Simulation summary

Compound; System; Method; Remark; ⟨d(Sn–host)⟩ for the bonds of Sn in the top atomic layer [Å]; Average Sn–host bond length for Sn in the second atomic layer [Å]
H-covered 2×1 reconstruction of diamond(001); neutral Sn atom on C's site, surface supercell of 1.01 nm²; r2SCAN+rVV10; includes a rearrangement of the surface; 2.11; 2.32